Computed values

MgZnSi (space group P42/mmc) (1 + 1 superlattice) was studied in HSE06 hybrid DFT, where its DOS within ~0.4 eV of E_F equals 0.130 states/eV per atom.
Within DFT-LDA, Au5Sn (space group R32) is found to have a DOS within ~0.4 eV of E_F of 0.292 states/eV per atom.
Within vdW-DF, VZnGa2 (space group I-4m2) is found to have a DOS within ~0.4 eV of E_F of 0.550 states/eV per atom.
Within HISS, O1-lithium titanium disulfide is found to have a DOS within ~0.4 eV of E_F of 0.375 states/eV per atom.
ordered Co3Al0.5Ga0.5 (space group P4/nmm) (2 + 2 superlattice) was studied in MS-PBEl (remark: doubtful: the run may have ended in a false, metastable or unconverged electronic or spin state), where its DOS within ~0.4 eV of E_F equals 0.683 states/eV per atom, its spin polarisation near the Fermi level equals -49.08 % and its largest local spin magnetic moment μ_spin equals 1.759 μB.
BaSrFe2Co2P4 (space group C222) (1 + 1 superlattice) was studied in SOGGA, where its DOS within ~0.4 eV of E_F equals 0.500 states/eV per atom.
Within optB88-vdW, LaFePdSb2 (space group P4/nmm) is found to have a DOS within ~0.4 eV of E_F of 0.890 states/eV per atom.
Within r2SCAN meta-GGA, Ta8MnFeP2 (space group P422) (1 + 1 superlattice) is found to have a DOS within ~0.4 eV of E_F of 0.716 states/eV per atom, a spin polarisation near the Fermi level of -3.88 % and a largest local spin magnetic moment μ_spin of 1.623 μB.
Li2RuIrNi2Ga2 (space group P-4m2) (2 + 2 superlattice) was studied in r2SCAN meta-GGA, where its DOS within ~0.4 eV of E_F equals 0.530 states/eV per atom.
Within DFT (PBEsol), WMoRuRh (space group P4/mmm) (4 + 4 superlattice) is found to have a DOS within ~0.4 eV of E_F of 0.789 states/eV per atom.
Within DFT-LDA, Nb2AgRuIr2Cu2 (space group Pmmm) (1 + 1 superlattice) is found to have a DOS within ~0.4 eV of E_F of 0.638 states/eV per atom.
SrCaAu2Bi2 (space group P3m1) (1 + 1 superlattice) was studied in LAK, where its DOS within ~0.4 eV of E_F equals 0.083 states/eV per atom.
Ca2Ni3CuSi2 (space group P3m1) was studied in WC, where its DOS within ~0.4 eV of E_F equals 0.506 states/eV per atom.
Ti4Fe3Ir (space group P4/mmm) was studied in BEEF-vdW, where its DOS within ~0.4 eV of E_F equals 0.706 states/eV per atom, its spin polarisation near the Fermi level equals 32.20 %, its largest local spin magnetic moment μ_spin equals 0.563 μB, its MAE per atom (> 0 for easy axis) equals 0.003 meV atom⁻¹, its MAE density (easy axis if positive) equals 0.033 MJ/m³ and its μ_orb of the most magnetic element equals 0.007 μB.
Zn2Si (space group Fm-3m) was studied in HSE06 hybrid DFT, where its DOS within ~0.4 eV of E_F equals 0.166 states/eV per atom.
Within r2SCAN+rVV10, Zr3Pt2Ni (space group P21/m) is found to have a DOS within ~0.4 eV of E_F of 0.680 states/eV per atom.
ordered Hf0.5Zr0.5Ge2 (space group Amm2) (1 + 1 superlattice) was studied in r2SCAN meta-GGA, where its DOS within ~0.4 eV of E_F equals 0.279 states/eV per atom.
Within r2SCAN meta-GGA, Sc4Os3Ru3Co2 (space group R-3m) (1 + 1 superlattice) is found to have a DOS within ~0.4 eV of E_F of 0.772 states/eV per atom, a spin polarisation near the Fermi level of -19.83 % and a largest local spin magnetic moment μ_spin of 1.446 μB.
Within DFT (PBEsol), YInN (space group P3m1) (4 + 4 superlattice) is found to have a DOS within ~0.4 eV of E_F of 0.501 states/eV per atom.
Within HSE06 hybrid DFT, CaMgLa2Ga8 (space group P-4m2) (1 + 1 superlattice) is found to have a DOS within ~0.4 eV of E_F of 0.464 states/eV per atom.
TaTiIr10 (space group Pmmm) (1 + 1 superlattice) was studied in vdW-DF, where its DOS within ~0.4 eV of E_F equals 0.766 states/eV per atom.
Within HSE06 hybrid DFT, CsNiS2 (space group R-3m) is found to have a DOS within ~0.4 eV of E_F of 0.369 states/eV per atom, a spin polarisation near the Fermi level of 95.18 % and a largest local spin magnetic moment μ_spin of 1.298 μB.
MoWNi6 (space group P4/mmm) (1 + 1 superlattice) was studied in DFT (PBEsol), where its DOS within ~0.4 eV of E_F equals 1.532 states/eV per atom.
Within HSE06+D3(BJ), TaSeS (space group R3m) (1 + 1 superlattice) is found to have a DOS within ~0.4 eV of E_F of 0.522 states/eV per atom.
Within optB86b-vdW, TaTiSi4 (space group P2/c) (2 + 2 superlattice) is found to have a DOS within ~0.4 eV of E_F of 0.292 states/eV per atom.
La2Lu2SiGeO (space group P4/mmm) (2 + 2 superlattice) was studied in optPBE-vdW, where its DOS within ~0.4 eV of E_F equals 0.751 states/eV per atom.
LiPd2 (space group Fd-3m) was studied in MS0, where its DOS within ~0.4 eV of E_F equals 0.414 states/eV per atom.
Within rVV10, 1T-palladium ditelluride is found to have a DOS within ~0.4 eV of E_F of 0.532 states/eV per atom, a modulus of rigidity (Hill average) of 21.79 GPa, a Young's modulus (Voigt–Reuss–Hill average) of 57.84 GPa, an elastic stiffness coefficient c11 of 105.2 GPa, an elastic stiffness coefficient c12 of 44.37 GPa and an elastic stiffness coefficient c13 of 38.43 GPa.
Within PBEsol+SOC, TiWSi2O8 (space group Imm2) (1 + 1 superlattice) is found to have a DOS within ~0.4 eV of E_F of 0.338 states/eV per atom, a largest local spin magnetic moment μ_spin of 0.245 μB and a magnitude of the largest atomic orbital magnetic moment of 0.006 μB.
YLu (space group P-6m2) (3 + 3 superlattice) was studied in WC, where its DOS within ~0.4 eV of E_F equals 1.635 states/eV per atom.
AgAuCu4 (space group Amm2) (1 + 1 superlattice) was studied in HSE06 hybrid DFT, where its DOS within ~0.4 eV of E_F equals 0.229 states/eV per atom.
LuScMn2Ru2Si2Ge2 (space group P2) (2 + 2 superlattice) was studied in HSE06 hybrid DFT, where its DOS within ~0.4 eV of E_F equals 0.297 states/eV per atom, its spin polarisation near the Fermi level equals 2.16 % and its largest local spin magnetic moment μ_spin equals 3.715 μB.